First-principles data

Mo(CO)6 adsorbed on the bare (110) facet of W, coverage 0.88 per nm², intact / vdW-DF2 (remark: at best metastable, as a reacted form is lower in r2SCAN+rVV10) / shortest bond from adsorbate C to surface W 2.18 Å